SCAN run on Mg₂SiO₄ in C2/m, external pressure of 7.5 GPa (remark: doubtful: it includes the strain energy of another functional's geometry) finished: H − H(Pnma) = 248.5 meV atom⁻¹